Within PET-OMat-S (machine-learned potential), NbMo4Si [Amm2, orthorhombic] is found to have an isotropic aggregate V_S of 2.321 km/s and a Debye temperature derived from elastic moduli of 312.8 K.

Within HSE06, Ti2Os [P-3m1, trigonal] is found to have an isotropic aggregate V_S of 3.050 km/s and a Debye temperature derived from elastic moduli of 409.9 K.

Within MACE-MPA-0 (machine-learned potential), Ta6VCr2Co3 [Immm, orthorhombic] is found to have an isotropic aggregate V_S of 2.417 km/s and a Debye temperature derived from elastic moduli of 330.4 K.

NiPd3In8 [Pm-3m, cubic] was studied in MACE-MPA-0 (machine-learned potential), where its isotropic aggregate V_S equals 1.811 km/s and its Debye temperature derived from elastic moduli equals 215.5 K.

Cr2Ir5Au [I4/mmm] was studied in MACE-MPA-0 (machine-learned potential), where its isotropic aggregate V_S equals 3.041 km/s and its Debye temperature derived from elastic moduli equals 413.2 K.

HgPb2Cl4 [C2/m, monoclinic] was studied in rev-vdW-DF2, where its isotropic aggregate V_S equals 0.856 km/s and its Debye temperature derived from elastic moduli equals 85.89 K.

Within PBEsol+D3(BJ)-ATM, Na2YScTe4 [P2/m, monoclinic] is found to have an isotropic aggregate V_S of 2.141 km/s and a Debye temperature derived from elastic moduli of 233.5 K.

RbCsAu4P2 [I-4m2, tetragonal] was studied in PBEsol, where its isotropic aggregate V_S equals 0.911 km/s and its Debye temperature derived from elastic moduli equals 97.37 K.

TlInPd2F6 [Fm-3m, cubic] was studied in PBEsol, where its isotropic aggregate V_S equals 1.599 km/s and its Debye temperature derived from elastic moduli equals 216.8 K.

Within PBEsol, Ba2CeRuO6 [Fm-3m, cubic] is found to have an isotropic aggregate V_S of 3.021 km/s and a Debye temperature derived from elastic moduli of 411.7 K.

Within PBEsol, SrCa5Se6 [C2/m, monoclinic] is found to have an isotropic aggregate V_S of 2.875 km/s and a Debye temperature derived from elastic moduli of 320.0 K.

Within PBEsol, Zr4Si3GeTe2Se2 [Fmm2, orthorhombic] is found to have an isotropic aggregate V_S of 3.177 km/s and a Debye temperature derived from elastic moduli of 387.6 K.

Within MACE-MPA-0 (machine-learned potential), CsKPb2O3 [C2, monoclinic] is found to have an isotropic aggregate V_S of 1.328 km/s and a Debye temperature derived from elastic moduli of 148.0 K.

Within LDA, TeSe5 [C2, monoclinic] is found to have an isotropic aggregate V_S of 2.015 km/s and a Debye temperature derived from elastic moduli of 229.8 K.

PbNi2Sn2O7 [I4/mmm] was studied in PBEsol (remark: not the ground state), where its isotropic aggregate V_S equals 2.926 km/s and its Debye temperature derived from elastic moduli equals 427.3 K.

CuHg2GaTe3S [Cm, monoclinic] was studied in PBEsol, where its isotropic aggregate V_S equals 1.649 km/s and its Debye temperature derived from elastic moduli equals 181.5 K.